formula	case	theory	remark	result
2H-MoS2:Re (P63/mmc, [Re] = 5.8×10²⁰ cm⁻³, 3.12% of Mo sites)	non-SOC calculation, bulk layered phase, ordered array of charge-neutral dopants, undoped lattice constants from r2SCAN+rVV10	TASK on r2SCAN+rVV10 geometries	the same calculation in HSE06 missed its lab check	optical effective mass along the c axis (undoped host, rigid bands, same electron concentration) 10.2 m0; optical effective mass for E ⊥ c (pure host, rigid bands, equal electron count) 0.502 m0
Sb-substituted 2H-MoSe2 (P63/mmc, 6.25% of the Se sublattice, 2.0×10²¹ dopants/cm³)	non-SOC calculation, bulk layered phase, ordered array of charge-neutral dopants, undoped lattice constants from r2SCAN+rVV10	HSE06 on r2SCAN+rVV10 geometries	this method missed its lab check	optical effective mass along c of the undoped host in the rigid-band approximation at the same hole concentration 1.57 m0; Drude optical mass transverse to c for the rigid valence bands of the undoped host with the same number of holes 0.816 m0
wurtzite CdSe (P63mc) with Al on 2.78% of the Cd sites (4.9×10²⁰ cm⁻³)	periodic array of neutral dopants, at the undoped r2SCAN+rVV10 lattice, no spin-orbit coupling	HSE06 on r2SCAN geometries	this method missed its lab check	optical effective mass along the c axis (undoped host, rigid bands, same electron concentration) 0.294 m0; optical effective mass for E ⊥ c (pure host, rigid bands, equal electron count) 0.326 m0
Zr-doped Zn2SnO4 (P4122), 6.25% Zr_Zn, 1.5×10²¹ cm⁻³	charge-neutral periodic doping, site bonded to 6 oxygen atoms, cell fixed to the undoped r2SCAN lattice, dopant site symmetry 2, no spin-orbit interaction	r2SCAN	the same calculation in HSE06 missed its lab check; another form is close in energy, and other methods may prefer it	optical effective mass along the c axis (undoped host, rigid bands, same electron concentration) 0.580 m0; optical effective mass for E ⊥ c (pure host, rigid bands, equal electron count) 0.596 m0